Simulation summary

Crystal	System	Method	Remark	Most-stable-site segregation energy, bulk NiAl same-site reference, negative when bound [eV]
Ta occupying Ni sites at a symmetric tilt boundary in CsCl-type NiAl (Σ = 5, boundary plane (310), tilt axis [001])	1.29 solute atoms per nm²	DFT (r2SCAN)	not checked against measurements	-2.23